With r²SCAN + T-matrix and Boltzmann transport, we obtain for Y incorporated on the Si sublattice in zincblende SiC (charge -1, no free-carrier scattering, 1e20 defects/cm³) (remark: this method missed its lab check on dopants that give free carriers; the defect's scattering is probably a little low) a mean phonon-defect scattering rate at 2 THz (force-constant perturbation only) of 0.41 ns⁻¹, a mean phonon-defect scattering rate at 3 THz (force-constant perturbation only) of 2.5 ns⁻¹, a mean phonon-defect scattering rate at 4 THz (force-constant perturbation only) of 12 ns⁻¹, a mean phonon-defect scattering rate at 6 THz (force-constant perturbation only) of 260 ns⁻¹, a mean phonon-defect scattering rate at 8 THz (force-constant perturbation only) of 150 ns⁻¹ and a mean phonon-defect scattering rate at 12 THz (force-constant perturbation only) of 43 ns⁻¹.
Calculations on W incorporated on the Al sublattice in alpha-Al2O3 (charge +3, no free-carrier scattering, 1e20 defects/cm³) with HSE06 (partly with r²SCAN force constants) + T-matrix and Boltzmann transport (remark: the same calculation in r2SCAN missed its lab check on dopants that give free carriers; the defect's scattering is probably a little low) yield a mean phonon-defect scattering rate at 2 THz (force-constant perturbation only) of 1.5 ns⁻¹, a mean phonon-defect scattering rate at 3 THz (force-constant perturbation only) of 8.8 ns⁻¹, a mean phonon-defect scattering rate at 4 THz (force-constant perturbation only) of 37 ns⁻¹, a mean phonon-defect scattering rate at 6 THz (force-constant perturbation only) of 230 ns⁻¹, a mean phonon-defect scattering rate at 8 THz (force-constant perturbation only) of 210 ns⁻¹ and a mean phonon-defect scattering rate at 12 THz (force-constant perturbation only) of 200 ns⁻¹.
With PBEsol (partly with r²SCAN force constants) + T-matrix and Boltzmann transport, we obtain for vanadium incorporated on the In sublattice in ZnInGaO4 (#160) (ordered model, charge +2, no free-carrier scattering, 1e20 defects/cm³) (remark: the same calculation in r2SCAN missed its lab check on dopants that give free carriers; the defect's scattering is probably a little low; the change in the bonds probably reaches beyond the atoms calculated; the real, disordered material conducts heat much less well) a mean phonon-defect scattering rate at 0.5 THz (force-constant perturbation only) of 0.078 ns⁻¹, a mean phonon-defect scattering rate at 1 THz (force-constant perturbation only) of 1.1 ns⁻¹, a mean phonon-defect scattering rate at 1.5 THz (force-constant perturbation only) of 6.9 ns⁻¹, a mean phonon-defect scattering rate at 2 THz (force-constant perturbation only) of 37 ns⁻¹, a mean phonon-defect scattering rate at 3 THz (force-constant perturbation only) of 96 ns⁻¹ and a mean phonon-defect scattering rate at 4 THz (force-constant perturbation only) of 95 ns⁻¹.
With r²SCAN + T-matrix and Boltzmann transport, we obtain for W incorporated on the Al sublattice in AlN (charge +1, 2 unpaired electrons, no free-carrier scattering, 1e20 defects/cm³) (remark: this method missed its lab check on dopants that give free carriers; the defect's scattering is probably a little low; leaves out scattering by the defect's spin or reorientation) a mean phonon-defect scattering rate at 2 THz (force-constant perturbation only) of 0.65 ns⁻¹, a mean phonon-defect scattering rate at 3 THz (force-constant perturbation only) of 4.7 ns⁻¹, a mean phonon-defect scattering rate at 4 THz (force-constant perturbation only) of 32 ns⁻¹, a mean phonon-defect scattering rate at 6 THz (force-constant perturbation only) of 73 ns⁻¹, a mean phonon-defect scattering rate at 8 THz (force-constant perturbation only) of 74 ns⁻¹ and a mean phonon-defect scattering rate at 12 THz (force-constant perturbation only) of 46 ns⁻¹.
Calculations on an interstitial H atom in Si (charge -1, no free-carrier scattering, 1e20 defects/cm³) with PBEsol (partly with r²SCAN force constants) + T-matrix and Boltzmann transport (remark: the same calculation in r2SCAN missed its lab check on dopants that give free carriers; from a small supercell, whose images affect the defect strongly) yield a mean phonon-defect scattering rate at 1 THz (force-constant perturbation only) of 0.032 ns⁻¹, a mean phonon-defect scattering rate at 1.5 THz (force-constant perturbation only) of 0.19 ns⁻¹, a mean phonon-defect scattering rate at 2 THz (force-constant perturbation only) of 0.86 ns⁻¹, a mean phonon-defect scattering rate at 3 THz (force-constant perturbation only) of 110 ns⁻¹, a mean phonon-defect scattering rate at 4 THz (force-constant perturbation only) of 67 ns⁻¹ and a mean phonon-defect scattering rate at 6 THz (force-constant perturbation only) of 51 ns⁻¹.
With r²SCAN + T-matrix and Boltzmann transport, we obtain for a substitutional Ce impurity in C (#227) (neutral, 1e20 defects/cm³) (remark: this method missed its lab check) a mean phonon-defect scattering rate at 4 THz (force-constant perturbation only) of 3.2 ns⁻¹, a mean phonon-defect scattering rate at 6 THz (force-constant perturbation only) of 26 ns⁻¹, a mean phonon-defect scattering rate at 8 THz (force-constant perturbation only) of 210 ns⁻¹, a mean phonon-defect scattering rate at 12 THz (force-constant perturbation only) of 250 ns⁻¹, a mean phonon-defect scattering rate at 16 THz (force-constant perturbation only) of 170 ns⁻¹ and a mean phonon-defect scattering rate at 24 THz (force-constant perturbation only) of 140 ns⁻¹.
With PBEsol (partly with r²SCAN force constants) + T-matrix and Boltzmann transport, we obtain for H incorporated on the O sublattice in α-Ga2O3 (#167) (charge +1, no free-carrier scattering, 1e20 defects/cm³) (remark: the same calculation in r2SCAN missed its lab check on dopants that give free carriers; the defect's scattering is probably a little low) a mean phonon-defect scattering rate at 1.5 THz (force-constant perturbation only) of 0.92 ns⁻¹, a mean phonon-defect scattering rate at 2 THz (force-constant perturbation only) of 3.5 ns⁻¹, a mean phonon-defect scattering rate at 3 THz (force-constant perturbation only) of 39 ns⁻¹, a mean phonon-defect scattering rate at 4 THz (force-constant perturbation only) of 45 ns⁻¹, a mean phonon-defect scattering rate at 6 THz (force-constant perturbation only) of 51 ns⁻¹ and a mean phonon-defect scattering rate at 8 THz (force-constant perturbation only) of 59 ns⁻¹.
With PBEsol (partly with r²SCAN force constants) + T-matrix and Boltzmann transport, we obtain for Se incorporated on the O sublattice in ZnO (neutral, 1e20 defects/cm³) (remark: the same calculation in r2SCAN missed its lab check; the longest shear waves are probably too slow) a mean phonon-defect scattering rate at 0.5 THz (force-constant perturbation only) of 0.016 ns⁻¹ and a mean phonon-defect scattering rate at 1 THz (force-constant perturbation only) of 0.33 ns⁻¹.
With PBEsol (partly with r²SCAN force constants) + T-matrix and Boltzmann transport, we obtain for Ge incorporated on the As sublattice in GaAs (charge -1, no free-carrier scattering, 1e20 defects/cm³) (remark: the same calculation in r2SCAN missed its lab check on dopants that give free carriers; the defect's scattering is probably a little low; the change in the bonds probably reaches beyond the atoms calculated) a mean phonon-defect scattering rate at 0.5 THz (force-constant perturbation only) of 0.0026 ns⁻¹, a mean phonon-defect scattering rate at 1 THz (force-constant perturbation only) of 0.060 ns⁻¹, a mean phonon-defect scattering rate at 1.5 THz (force-constant perturbation only) of 1.0 ns⁻¹, a mean phonon-defect scattering rate at 2 THz (force-constant perturbation only) of 14 ns⁻¹, a mean phonon-defect scattering rate at 3 THz (force-constant perturbation only) of 14 ns⁻¹ and a mean phonon-defect scattering rate at 4 THz (force-constant perturbation only) of 0.35 ns⁻¹.